## Sn2Rh3La [Imma]
DFT-r2SCAN results
permittivity at 633 nm (ε1): -4.4
permittivity at 633 nm (ε2): 18

## Ga2Au4Ag [C2/m]
DFT-r2SCAN results
mean Bader charge (Ag): 0.27 e
mean Bader charge (Au): -0.38 e
mean Bader charge (Ga): 0.63 e

## Ba2TmSbO6 [Fm-3m]
DFT-r2SCAN results
nearest neighbours (Sb–O): 1.99 Å
nearest neighbours (Tm–O): 2.19 Å
nearest neighbours (Ba–O): 2.96 Å

## Bi2In5Mg12 [C2/m]
DFT-r2SCAN results
states at the Fermi level: 0.39 per eV per atom